Simulation summary

HSE06 ΔSCF on r2SCAN geometries predicts that the O atom (of those within 4 Å) whose 1s level changes most at an O vacancy (charge +2) in amorphous oxide of In and Ga in the atomic ratio 3:1 (remark: not checked against measurements; a learned potential made the glass; without the cell's charged background, about 0.2 eV higher per unit of positive charge; some sites include a lasting rearrangement of the glass) has a mean O 1s core-level binding-energy shift over 16 sites (relative to the O mean in the defect-free film) of 0.40 eV, a lowest O 1s core-level shift among 16 sites, relative to the mean O 1s binding energy of the defect-free film of -0.12 eV, an O 1s core-level binding energy shift relative to the O average in the defect-free film (maximum over 16 sites) of 1.15 eV, a mean O 1s binding-energy shift of the 5 sites coordinated by 2 In and 1 Ga, referenced to the mean for O in the defect-free film of 0.33 eV, a mean O 1s binding-energy shift of the 4 sites coordinated by 3 In and 1 Ga, referenced to the mean for O in the defect-free film of 0.27 eV and an average O 1s binding energy shift of the 4 O atoms coordinated by 4 In, with respect to the O average in the defect-free film of 0.34 eV.
r2SCAN meta-GGA predicts that interstitial O at the asymmetric 48.9° grain boundary (1 -4 0)/(-10 -2 7) (Σ51) in bcc Mo (site ranked 1 of 121 from the most stable by a learned potential, 0.81 solute atoms per nm²) has a nearest-neighbour O–Mo spacing (minimum) of 2.10 Å, a Bader charge of the O solute of -1.24 e and an oxygen solute atomic volume from Voronoi tessellation of 12.4 Å^3.
HSE06 (partly with r2SCAN force constants) + T-matrix and Boltzmann transport predicts that S on Si's site in diamond cubic Si (space group Fd-3m) (charge +1, 1 unpaired electron, no free-carrier scattering) (remark: the same calculation in r2SCAN missed its lab check on dopants that give free carriers; leaves out scattering by the defect's spin or reorientation; from a small supercell, whose images affect the defect strongly) has a κph (T = 300 K, n_def = 1 × 10¹⁷ cm⁻³) of 173 W/m-K, a κL at 300 K with 1 × 10¹⁸ defects/cm³ of 165 W/m-K, a phonon thermal conductivity at 300 K and a defect density of 1 × 10¹⁹ cm⁻³ of 129 W/m-K and a lattice thermal conductivity at 300 K for a defect concentration of 1 × 10²⁰ cm⁻³ of 64.8 W/m-K.
transition-state theory on ωB97M-V//r2SCAN+rVV10 gives the reaction MoOCl3* + H2 → MoHCl3(OH)* on amorphous SiO2 with 4.1 OH/nm², functionalized by O-H* + MoOCl4 → O-MoOCl3* + HCl (supercell area 1.45 nm², p_gas = 10 Pa) (remark: not checked against measurements; one patch of a glass that a learned potential made; the product can fall back, so it assumes a further step that takes 1 s; the slab has a lower form; with estimated vibrations) a log10 of the site-normalized net reaction rate in s⁻¹ at 150 °C, with competing channels neglected of -25.2, a log10 of the site-normalized net reaction rate in s⁻¹ at 250 °C, with competing channels neglected of -21.1, a log10 of the site-normalized net reaction rate in s⁻¹ at 350 °C, with competing channels neglected of -19.5 and a log10 of the site-normalized net reaction rate in s⁻¹ at 450 °C, with competing channels neglected of -18.4.
ωB97M(2)//PBE0-D3(BJ) gives the gas-phase reaction Mo(iPr)F5 → MoF5 + iPr an enthalpy of bond dissociation at 298 K of 115.3 kJ mol⁻¹.
LAK on r2SCAN geometries gives an O atom (bonded to 2 In, 1 Ga and 1 Zn at 1.87 to 2.51 Å) in amorphous In-Ga-Zn oxide (In:Ga:Zn = 2:1:2) (defect-free, quenched sample 2) (remark: such values missed their lab check; a learned potential made the glass) an oxygen-17 quadrupolar coupling C_Q of -1.95 MHz.
HSE06 + one-dimensional multiphonon theory gives In incorporated on the Zr sublattice (In_Zr) in m-ZrO2 (total magnetic moment 1 μB for q = 0 and 0 μB for q = -1) (remark: the same atoms are lower as another defect; the host also self-traps holes; from an extrapolated curve; near or past the s-wave limit, so it only shows fast capture; such values missed their lab check badly, and real capture can be far faster) a hole capture cross section by direct multiphonon emission at 300 K for the defect in charge state -1 of 9.5e-14 cm², a hole capture cross section by direct multiphonon emission at 150 K for the defect in charge state -1 of 1.1e-13 cm², a hole capture cross section by direct multiphonon emission at 450 K for the defect in charge state -1 of 9e-14 cm², a direct multiphonon rate coefficient for hole capture at T = 300 K into the defect with initial charge q = -1 of 6.1e-07 cm³/s and an Ea(σp) near 300 K, q = -1 before capture of 0.00 eV.
transition-state theory on optB88-vdW//r2SCAN+rVV10 predicts that the reaction O-H* + MoO2Br2 → O-MoO2Br* + HBr on TiN(111), with a full layer of O in the places of the next N, and H on one O in three (0.93 nm² cell, gas at 10 Pa) (remark: r2SCAN+rVV10 missed its lab check on sticking probabilities; crowded by its periodic images; the adsorbed molecule is an ion; the path was followed in a higher electronic state) has an Arrhenius activation energy at 250 °C, relative to the adsorbed state of 0.84 eV and a log10 of the first-order rate constant for reaction of the adsorbed species, in s⁻¹, at 250 °C of 4.4.
RPBE//r2SCAN+rVV10 predicts that the removal of one surface atom as H2O(g) on HCl-exposed hydroxylated wurtzite ZnO(0001) surface (initially 5.6 bridging OH per nm², 1.8 HCl per nm² adsorbed) (1.08 nm² surface cell) (remark: not checked against measurements; a rebuilt layer, which a real surface needn't reach; an upper bound; the polar slab has an unscreened field) has a minimum removal energy over the sites sampled, any ligands coming from the surface of 0.69 eV.
RPBE on r2SCAN+rVV10 geometries predicts that single Zn atom on freestanding pristine graphene (remark: the same calculation in r2SCAN+rVV10 missed its lab check) has a binding energy at the global-minimum site with respect to the free atom, positive if bound of -0.10 eV and a penetration transition-state energy vs. free atom of 10.35 eV.
optB88-vdW//rev-vdW-DF2 gives the reaction SiH3Cl* → SiH3* + Cl* on Si-terminated ZrSi2(021) (axes c < a < b) (remark: not checked against measurements) a reaction energy E_rxn, non-interacting separate adsorbates of -1.49 eV.
HSE06 on r2SCAN geometries gives an O atom (bonded to 3 In and 1 Ga; 3.00 Å from the defect) at an O vacancy holding two H (charge 0; as two H on metals; the missing O was bonded to 1 In, 1 Ga and 2 Zn; nearest metals In at 1.9 Å, Ga at 2.0 Å, Zn at 2.1 Å, Zn at 2.2 Å and Zn at 3.6 Å) in amorphous In-Ga-Zn oxide (In:Ga:Zn = 2:1:1) (remark: such values missed their lab check; a learned potential made the glass; the sign means little, as η is near 1) an oxygen-17 quadrupolar coupling C_Q of -2.85 MHz.
r2SCAN-D4//ωB97X-D3(BJ) gives the reaction BiF5(g) → BiF4(g) + F(g) (remark: not checked against measurements) a bond strength (BDE, 0 K) of 2.53 eV.
B2GP-PLYP-D3(BJ)//ωB97X-D3(BJ) predicts that the gas-phase dissociative electron attachment e⁻ + SiMe3(dmae) → SiMe2(dmae)⁻ + CH3 (dmae: 2-dimethylaminoethoxo) (remark: not checked against measurements) has an Eth (thermochemical, 0 K) of 2.99 eV.
r2SCAN with half a core hole predicts that an O atom (neighbours Ga at 1.86 Å (which has 4 O), Zn at 1.91 Å (4 O), Zn at 2.10 Å (5 O), Ga at 2.29 Å (5 O); 2.37 Å from the defect) at an O vacancy (charge +2; the missing O was bonded to 2 In, 1 Ga and 1 Zn; nearest metals Ga at 2.2 Å, Zn at 2.4 Å, In at 2.4 Å, In at 3.0 Å and Zn at 3.4 Å) in amorphous InGaZnO4 (1 eV broadening, energy scale calibrated to ZnO's measured peak) (remark: such values missed their lab check; a learned potential made the glass) has an O K-edge absorption threshold (taken at a cross-section of 0.25 Mb) of 531.92 eV, a center of mass of the O K-edge XAS spectrum between 528 and 548 eV of 539.07 eV, an O K-edge XANES peak energy (peak 1 of 4) of 535.5 eV, an energy of the 2nd of 4 peaks in the O K-edge XANES of 539.4 eV, an O K-edge photoabsorption peak location (no. 3 of 4) of 541.5 eV and an energy of the 4th of 4 peaks in the oxygen K-edge X-ray absorption spectrum of 545.8 eV.
PBEsol ΔSCF on r2SCAN+rVV10 geometries predicts that a surface O atom (bonded to Hf, and to Hf of the adsorbate; accepting an H bond from O; level with the adsorbate-free surface's top heavy atom) beside the adsorbed product of the step O-Hf(NMe2)3* + O3 → O-Hf(NMe2)2(NMeCH2-OOOH)* (earlier: Hf(NMe2)4 binds at O-H and loses NMe2 as HNMe2) on surface-hydroxylated m-HfO2(-111) (2.3 OH_t and 2.3 OH_br per nm²) (coverage = 0.76/nm2) (remark: its lab check passed, but had no case like this; the product may have lower forms) has an O 1s binding energy (referenced to the vacuum level of the adsorbate-free surface, calibrated to one measured line) of 534.90 eV and a XPS chemical shift of O 1s from the substrate component of -0.44 eV.
rev-vdW-DF2 gives the reaction Al(CH2CHCH2)(N(CH3)2)* → Al(CH2CHCH2)* + N(CH3)2* on Al/Rh-terminated RhAl(110) an Al-N separation at the saddle point for the dissociating bond of 2.69 Å, an abs(ν_imag) at the TS, rigid slab of 155 1/cm, a total net Bader charge of the adsorbed species in the TS geometry of 0.39 e and a zero-point energy contribution to the forward activation barrier of -0.03 eV.
PBE0-D3(BJ) predicts that the gas-phase reaction Al(CH3CH(CH2)CH3)Br2 → Al(CH3CHCH2)Br2 + CH3 (remark: not checked against measurements) has a heat of reaction, ΔH, at 298 K of 315.1 kJ mol⁻¹ and an entropy of reaction at 298 K and 1 bar of 169 J/(mol K).
HSE06 on r2SCAN geometries predicts that a Ga atom (neighbours O at 1.84, 1.85, 1.86 and 1.89 Å; nearest metal Zn at 3.18 Å; 4.83 Å from the defect) at an O vacancy (charge +1; the missing O was bonded to 1 Ga and 3 Zn; nearest metals Ga at 1.8 Å, Zn at 2.1 Å, Zn at 2.7 Å, Ga at 2.8 Å and Zn at 3.1 Å) in amorphous oxide of Ga and Zn in the atomic ratio 1:1 (remark: a learned potential made the glass; this form is never the stable one in HSE06) has an integrated s spin density within the atom's PAW sphere of 0.004 electrons, a p-electron spin moment of the atom within its PAW sphere of 0.005 electrons and a d-orbital spin population in the atom's PAW sphere of 0.001 electrons.
ωB97M-V//ωB97X-D3(BJ) gives gaseous Ir(NMe2)2⁺ (triplet, cation of: bis(dimethylamido)iridium) (remark: the singlet is spin-contaminated, so the true gap is probably about twice this; a ground state's spin is unsure) an electronic energy of the singlet state with respect to the triplet state of 0.06 eV.
ωB97M-V//ωB97X-D3(BJ) predicts that gaseous Si5H12 (name: neopentasilane) has an IP_vert of 9.72 eV and an adiabatic IE of 8.80 eV.
harmonic transition-state theory on rev-vdW-DF2 gives TaI* + H* → Ta* + HI* on Al3Ta (110), Al-terminated surface (remark: this method missed its lab check on barriers; a lower minimum lies just before the saddle) a base-10 logarithm of the per-site forward rate constant in s⁻¹ at 200 °C and unit coverages of -8.4, a base-10 logarithm of the per-site forward rate constant in s⁻¹ at 300 °C and unit coverages of -4.5 and a base-10 logarithm of the per-site forward rate constant in s⁻¹ at 400 °C and unit coverages of -1.7.
HSE06 hybrid DFT gives Cr on Mo's site in free-standing monolayer 2H-MoSe2 (remark: a hybrid suits the metal reservoir poorly; not checked against measurements) a formation energy in the neutral charge state with bulk bcc Cr and bcc Mo as references of 1.50 eV.
r2SCAN ΔSCF on HSE06 geometries gives an In atom (bonded to 6 O at 2.17 to 2.20 Å; 6.2 Å into the bixbyite In2O3 from the interface) in a stack of In2O3(001) (bixbyite, Ia-3) with an amorphous Al2O3 overlayer (remark: atoms' shifts narrowly missed their lab check; one small model of the interface) a core-level In 3d binding-energy shift (relative to the mean line inside the bixbyite In2O3) of -0.06 eV.
PBEsol ΔSCF on r2SCAN+rVV10 geometries gives a C atom (bonded to N and 2 C) of intact adsorbed aniline on bare NiSi(010), in the setting Pnma, whose b is the shortest axis (coverage 0.89 per nm²) (remark: not checked against measurements; the thin slab distorts; the surface is metastable, as it has a lower form) a core-level C 1s binding-energy shift (relative to C bonded to N and 2 C in gaseous aniline, after adding the adsorbate-free surface's work function) of -0.98 eV.
r2SCAN meta-GGA predicts that W (space group Im-3m) (in compression along [111], other stresses relaxed) (remark: past the first instability in r2SCAN) has a d(W–W) of the most stretched bond at a compressive strain of 18% of 2.832 Å, a d(W–W) of the most stretched bond at a compressive strain of 20% of 2.850 Å, a d(W–W) of the most stretched bond at a compressive strain of 22% of 2.876 Å, a d(W–W) of the most stretched bond at a compressive strain of 24% of 2.896 Å, a d(W–W) of the most stretched bond at a compressive strain of 26% of 2.915 Å and a d(W–W) of the most stretched bond at a compressive strain of 28% of 2.942 Å.
one-shot HSE06 on r2SCAN+rVV10 orbitals and geometries predicts that a free-standing Hf0.5Zr0.5O2 slab (parent phase: polar orthorhombic Pca21, orientation: (001), cation layers: 6) (P ∥ c, alt. Hf/Zr planes, Cl⁻ ads. on (+) face, H⁺ ads. on (−) face, 1 each per 26 Å²) (remark: not checked against measurements; sensitive to the arrangement of H; the k-mesh can miss a band edge) has a bulk-referenced electron affinity (positive polarization face) of 2.12 eV and a χ (bulk CBM, P⁻ surface) of 1.70 eV.
r2SCAN+rVV10//rev-vdW-DF2 gives the reaction Ta(HI)(NH)* → Ta(NH)* + HI* on N-terminated ε-TaN(10-11) (remark: this method puts whole depositions too far uphill) a reaction energy E_rxn, non-interacting separate adsorbates of -0.20 eV.
B3LYP-D4/C-PCM predicts that the second intermediate in the aqueous cleavage of the Si-Si bond of SiH2(OH)-SiH2OH (a cluster model of silicon) by OH⁻ (3 further explicit waters, etchant at 1 mol/L, associative path; at this point: with the bond broken and a new group on the center) has a Si–Si_LG distance (LG: leaving group) of 4.138 Å.
rev-vdW-DF2 gives SiBr on Si-terminated NbSi2(10-12) (remark: this method missed its lab check) a formation energy referenced to gas-phase SiH4, HBr and H2 of -1.74 eV.
scalar-relativistic MP2 predicts that a free pair of neutral titanium and platinum atoms (zero of energy at infinitely separated atoms, lowest electronic state obtained) (remark: not checked against measurements) has a pair interaction energy at an interatomic distance of 0.8 Å of 396.8 eV and a pair interaction energy at an interatomic distance of 0.9 Å of 233.0 eV.
ωB97X-D3(BJ) predicts that gaseous GeMe2Cl2⁺ (doublet, cation of: dichlorodimethylgermane) has a shortest center-to-ligand Ge-C distance of 1.921 Å, a longest Ge(center)–C(ligand) distance of 2.274 Å, a distance between the central Ge atom and a coordinating Cl atom of 2.080 Å, a C–Ge–C angle of 103 °, a smallest carbon–germanium–chlorine angle of 98 ° and a ∠(C–Ge–Cl)_max of 119 °.